Computed values

Formula  System  Method  Remark  Result
gas-phase oxidative addition Ru(PhEt) + HCl → RuH(PhEt)Cl  PhEt: ethylbenzene  ωB97M-V//ωB97X-D3(BJ) (ωB97X-V for some structures)  this method missed its lab check on transition metals' reaction enthalpies  enthalpy change from reactants to products at 298 K -230.0 kJ/mol; Gibbs free energy of the products relative to the reactants at 100 °C and 1 bar -171.1 kJ/mol; Gibbs free energy of the products relative to the reactants at 200 °C and 1 bar -154.8 kJ/mol; Gibbs free energy of the products relative to the reactants at 300 °C and 1 bar -138.3 kJ/mol; Gibbs free energy of the products relative to the reactants at 400 °C and 1 bar -121.9 kJ/mol
gas-phase reaction SiH3I → SiH3 + I  -  r2SCAN+rVV10//PBE0-D3(BJ)  not checked against measurements  molar enthalpy of reaction at 298 K 294.8 kJ/mol
the gas-phase insertion RhH(CO)4 + SiH2 → Rh(SiH3)(CO)4  -  ωB97M-V//ωB97X-D3(BJ)  this method missed its lab check on transition metals' reaction enthalpies  enthalpy change from reactants to products at 298 K -263.0 kJ/mol; Gibbs free energy of the products relative to the reactants at 100 °C and 1 bar -203.6 kJ/mol; Gibbs free energy of the products relative to the reactants at 200 °C and 1 bar -187.0 kJ/mol; Gibbs free energy of the products relative to the reactants at 300 °C and 1 bar -170.5 kJ/mol; Gibbs free energy of the products relative to the reactants at 400 °C and 1 bar -154.0 kJ/mol
gas-phase reaction CH3C(CH3)C(CH3)CH3 → CH3C(CH3)CCH3 + CH3  -  optB88-vdW//PBE0-D3(BJ)  not checked against measurements  molar enthalpy of reaction at 298 K 384.3 kJ/mol
the gas-phase reaction La(OEt)3 → LaH(OEt)2 + MeCHO  -  PBE0-D3(BJ)  not checked against measurements  reaction enthalpy change, ΔH_rxn (298 K) 247.8 kJ/mol; entropy of reaction, ΔS_rxn (T = 298 K, P = 1 bar) 164 J/(mol K)
gas-phase reaction CoCl2(tmeda) + HF → CoFCl(tmeda) + HCl  tmeda: tetramethylethylenediamine  r2SCAN-D4//PBE0-D3(BJ)  not checked against measurements  reaction enthalpy change, ΔH_rxn (298 K) 47.9 kJ/mol
gas-phase reaction RhCl3 → RhCl2 + Cl  -  PBE0-D3(BJ)  not checked against measurements; a ground state's spin is unsure  molar enthalpy of reaction at 298 K 199.5 kJ/mol; ΔS_reaction (T = 298 K, P = 1 bar) 121 J/(mol K)
gas-phase reaction Ni(acac)2 + H2 → NiH(acac) + Hacac  acac: acetylacetonato  ωB97M-V//PBE0-D3(BJ)  not checked against measurements; unsure, as CCSD(T) disagrees; spin-contaminated; a ground state's spin is unsure  reaction enthalpy change, ΔH_rxn (298 K) 159.3 kJ/mol; Gibbs free energy change of the reaction at 298 K and 1 bar 126 kJ/mol; Gibbs free energy change of the reaction at 500 K and 1 bar 101 kJ/mol; Gibbs free energy change of the reaction at 700 K and 1 bar 78 kJ/mol
gas-phase reaction MoO2Br2 + NH3 → MoO2Br(NH2) + HBr  -  r2SCAN-D4//PBE0-D3(BJ)  not checked against measurements  reaction enthalpy change, ΔH_rxn (298 K) 51.4 kJ/mol
gas-phase reaction GaH2(CF3) → GaH + CHF3  -  ωB97M(2)//PBE0-D3(BJ)  not checked against measurements  reaction enthalpy change, ΔH_rxn (298 K) 34.1 kJ/mol
gas-phase reaction WCl5 + cyclo[NHSiH2NHSiH2] → W(NHSiH2NHSiH2Cl)Cl4  second reactant: a molecular model of a silazane ring of two Si; surface modeled: silicon nitride  PW6B95-D3(BJ)//ωB97X-D3(BJ)  not checked against measurements; a structure keeps a stray imaginary mode; strong spin-orbit coupling is left out  enthalpy change from reactants to products at 298 K -152.5 kJ/mol
bimolecular gas-phase insertion step SiCl2 + NbBr5 → Nb(SiBrCl2)Br4  -  r2SCAN-D4//ωB97X-D3(BJ)  the same calculation in ωB97M-V missed its lab check on transition metals' reaction enthalpies  enthalpy change from reactants to products at 298 K -138.2 kJ/mol
gas-phase abstraction MoH2Cp2 + Cl → MoHCp2 + HCl  -  PBE0-D3(BJ)//ωB97X-D3(BJ)  the same calculation in ωB97M-V missed its lab check on transition metals' reaction enthalpies  enthalpy change from reactants to products at 298 K -151.5 kJ/mol